PBEsol ΔSCF on r2SCAN+rVV10 geometries gives a B atom (in BCl2; bonded to 2 Cl, and to N and Ti of the surface) of the adsorbed product of the step BCl3 → BCl2* + Cl* on pristine TiN(100) (surface coverage 0.86 nm⁻²) (remark: not checked against measurements; the product may have lower forms) an EB(B 1s) + Φ(adsorbate-free surface) − EB(B 1s of B bonded to 3 Cl in gas-phase BCl₃) of -6.38 eV.
PBEsol ΔSCF on r2SCAN geometries gives a La–B defect pair (La_Hf–B_Si) in zircon-type HfSiO₄ (charge 0, atom: B with 4 O at 1.38 to 1.58 Å, part of the defect) (remark: such values missed their lab check, which had only other elements) a B 1s XPS chemical shift vs. B on the Si site (q = -1) of 0.96 eV.
RPBE ΔSCF on r2SCAN+rVV10 geometries predicts that a B atom (in B2H4; bonded to 2 H and B, and to 3 Ta of the surface; one of 2 alike) of reacted B2H6 (split into 2 × BH2 (on Ta) and 2 × H (on Ta)) on adsorbate-free Ta(110) (surface coverage 0.81 nm⁻²) (remark: not checked against measurements; other products may be lower) has a B 1s CLS (reference: B bonded to 4 H and B in B₂H₆ gas, adsorbate-free surface WF added) of -4.30 eV.
r2SCAN ΔSCF on r2SCAN+rVV10 geometries gives a B atom (bonded to 3 F, and to 3 W of the surface) of intact adsorbed BF3 on adsorbate-free W(110) (surface coverage 0.88 nm⁻²) (remark: not checked against measurements) an EB(B 1s) + Φ(adsorbate-free surface) − EB(B 1s of B bonded to 3 F in gas-phase BF₃) of -5.21 eV, an initial-state B 1s binding energy shift (vs. B bound to 3 F in gaseous BF₃, work function of the adsorbate-free surface added) of -0.24 eV and a final-state (FS) term of the B 1s CLS (ref. B bound to 3 F in BF₃ gas, adsorbate-free surface WF added) of -4.97 eV.
PBEsol ΔSCF on r2SCAN+rVV10 geometries gives a B atom (in BClHO; bonded to O and Cl, and to O of the surface) of the adsorbed product of the step O-BCl2* + H2O → O-BCl(OH)* + HCl (earlier: BCl3 binds at O-H and loses Cl as HCl) on amorphous InGaZnO₄ with a surface OH density of 6.9 nm⁻² (surface coverage 0.86 nm⁻²) (remark: not checked against measurements; one small patch, and a learned potential made the glass; the surface is metastable, as it has a lower form; the product may have lower forms) a B 1s binding energy shift relative to B bonded to 3 Cl in gas-phase BCl₃ of -3.22 eV.
PBEsol ΔSCF on r2SCAN+rVV10 geometries predicts that a B atom (bonded to 4 H and B; 2.9 Å above the adsorbate-free surface's top heavy atom) of intact adsorbed B2H6 on clean β-Si₃N₄(0001) slab (surface coverage 0.67 nm⁻²) (remark: not checked against measurements; the surface is metastable, as it has a lower form; at best metastable, as a reacted form is lower) has a B 1s core-level shift with respect to B bound to 4 H and another B in gaseous B₂H₆ of -0.86 eV.
RPBE ΔSCF on r2SCAN+rVV10 geometries gives a B atom (in B2H5; bonded to 4 H and B) of the adsorbed product of the step B2H6 → H* + B2H5* (B2H6 dissociates at its B-H bond) on adsorbate-free Cu(111) (surface coverage 1.14 nm⁻²) (remark: not checked against measurements; the product may have lower forms) a B 1s CLS (reference: B bonded to 4 H and B in B₂H₆ gas, adsorbate-free surface WF added) of -3.34 eV.
r2SCAN ΔSCF predicts that a vacancy–Mg defect pair (V_N–Mg_B) in hexagonal BN (at the measured lattice, charge 0, atom: B with 2 N at 1.42 to 1.46 Å, 1.4 Å from the defect) (remark: such values missed their lab check, which had only other elements) has a B 1s core-level binding energy shift from the defect-free crystal of -0.02 eV, an initial-state component of the boron 1s XPS chemical shift, referenced to the defect-free host of 0.91 eV and a screening contribution to the B 1s binding-energy shift with respect to the pristine crystal of -0.93 eV.
PBEsol ΔSCF on r2SCAN+rVV10 geometries predicts that a B atom (bonded to 3 F, and to O of the surface) of intact adsorbed BF3 on hydroxylated anatase TiO2(001), with 4.7 terminal OH per nm² (coverage 0.78 per nm²) (remark: not checked against measurements; the real surface's full reconstruction is left out) has a B 1s binding energy shift relative to B bonded to 3 F in gas-phase BF₃ of -3.62 eV.
HSE06 ΔSCF on r2SCAN+rVV10 geometries gives a B atom (bonded to 3 Cl, and to O of the surface) of intact adsorbed BCl3 on AlN(0001) with 0.75 ML OH and 0.25 ML H₂O together capping every top Al atom (surface coverage 1.00 nm⁻²) (remark: not checked against measurements; the slab has an unscreened polarization field; the surface is metastable, as it has a lower form; a bond of the surface opens) a B 1s binding energy shift relative to B bonded to 3 Cl in gas-phase BCl₃ of -2.52 eV.